Computed values

RuCuO4 [P21/c, No. 14] / PBEsol+DMFT / maximum long-time d-shell magnetic moment in the paramagnetic phase: 0.474 Bohr magnetons / largest instantaneous d-electron local moment: 1.774 Bohr magnetons / quasiparticle mass enhancement: 1.461
Na3GaI4 [I4/mmm, No. 139], neutral sodium-on-gallium antisite defect, 32-atom cell, from the pure elements / BEEF-vdW (remark: doubtful: it includes the strain energy of another functional's geometry) / formation energy E_f: -1.78 eV
Mo10CuRhAl4 [I-42m] / r2SCAN / D_calc: 8.545 g/cm^3 / mean distance to the closest neighbouring atom: 2.512 angstrom / a-axis length: 6.907 angstrom / lattice parameter c: 10.05 angstrom / mean Cu–neighbor distance (14 nearest neighbors): 2.852 angstrom / mean Rh–neighbor distance (14 nearest neighbors): 2.875 angstrom
TaW3S2Se6 [Pm], Sb substituting for Se (site 5 of 6), 1 in 12 / GFN1-xTB (tight binding) / density of states within about 0.4 eV of the Fermi energy: 0.475 states/eV per atom
CoGaGe, (110) slab, about 10 Å thick (on the ordered crystal's own axes), with Ni for the outermost Co / HSEsol / WF: 4.83 eV
Ti4Ta3NbC8 [C2/m, No. 12] / PET-OMat-S (machine-learned potential) / K_0: 272 GPa
FrYO2 [P63/mmc, No. 194], neutral vacant francium site, 32-atom cell / r2SCAN / mean radial displacement of the defect's first coordination shell (positive outward): 0.088 angstrom / maximum displacement of a host atom from its unrelaxed position: 0.091 angstrom
K3Na3Nb8P5O35 [R32, No. 155], substitutional nitrogen on the oxygen site (site 6 of 7), 1 in 35 / SevenNet-l3i5 (machine-learned potential) / substitution energy E_sub: 3.25 eV